Computed values

PBEsol run on Sb2RuAlO6 [C2/m] finished: net magnetic moment μ = 0.06 Bohr magnetons per atom